Calculated properties

| Compound | Space group | Case | Method | Result |
|---|---|---|---|---|
| rhombohedral Se2Ta | R-3m | +0.8% strain applied along the [1-100] axis | vdW-DF2 | density of states within about 0.2 eV of the Fermi level 0.739 states/eV per atom; mean Fermi velocity 3.703 10⁵ m/s; energy relative to the unstrained cell 0.471 meV/atom; uniaxial stress, positive in tension 0.717 GPa |
| monoclinic Ge4NiPd5 | Pm | -0.75% strain applied along the [100] axis | DFT-HSE06 | density of states within about 0.2 eV of the Fermi level 0.144 states/eV per atom; energy relative to the unstrained cell 0.315 meV/atom; uniaxial stress, positive in tension -0.762 GPa |
| HfAl3C3Si | R3m | - | DFT-PBEsol | density of states within about 0.2 eV of the Fermi level 0.458 states/eV per atom |
| cubic Fe3Ta | Pm-3m | - | DFT-r2SCAN | density of states within about 0.2 eV of the Fermi level 0.929 states/eV per atom; mean Fermi velocity 2.198 10⁵ m/s; spin polarisation near the Fermi level -95.70 %; largest spin moment on one atom 2.036 μB |
| hexagonal Au | P6/mmm | - | LDA (VWN) | density of states within about 0.2 eV of the Fermi level 0.272 states/eV per atom; mean Fermi velocity 14.34 10⁵ m/s |
| δ-Al3Ni2 | P-3m1 | +0.75% shear strain between [1-100] and [0001] | rSCAN | density of states within about 0.2 eV of the Fermi level 0.240 states/eV per atom |
| rhombohedral Sb3Se4 | R-3m | -1.2% strain applied along the [11-20] axis | HSE06+D3(BJ) | density of states within about 0.2 eV of the Fermi level 0.294 states/eV per atom |
| Cr2FePtNi2 | P4mm | - | DFT-PBEsol | density of states within about 0.2 eV of the Fermi level 1.103 states/eV per atom; spin polarisation near the Fermi level -5.28 %; largest spin moment on one atom 2.555 μB |